Computed values

Within PBEsol+D3(BJ)+SOC, the (11-20) surface plane of LiGeSi (R3m) (7.7 Å thick layer) (remark: doubtful) is found to have a work function of 3.47 eV.

Within GFN1-xTB (tight binding), CuAu-ordered GaAlAs2 (P-4m2) is found to have a shear modulus (Hill average) of 29.14 GPa, a Young's modulus (Hill average) of 75.53 GPa, a Poisson's ratio (Hill average) of 0.296, a longitudinal speed of sound in a polycrystal of 4.734 km/s, a transverse speed of sound in a polycrystal of 2.548 km/s and an elastic Debye temperature of 298.6 K.

Experiment gives BN (R3m) a = 2.504, c = 10 Å (r-BN, 298 K, X-ray structural analysis). Within r²SCAN+rVV10, rhombohedral boron nitride (remark: doubtful) is found to have a lattice constant c of 9.759 Å.

GdInN2 (R-3m) was studied in r2SCAN, where its net magnetic moment equals 1.75 μB per atom.